First-principles data

compound; symmetry; system; functional; remark; Fermi contact term for ⁶⁹Ga [MHz]; anisotropic part (A∥ − a_iso)/2 of the ⁶⁹Ga hyperfine interaction [MHz]
wurtzite GaN; P63mc; interstitial Rh, charge +2, spin 1/2, about Cs symmetry, nucleus: Ga with 4 N at 1.82 to 2.07 Å and 1 Rh at 2.29 Å, 2.29 Å from the atom with the most spin; PBEsol on HSE06 geometries; the isotropic part lacks core polarization; -24.2; 1.57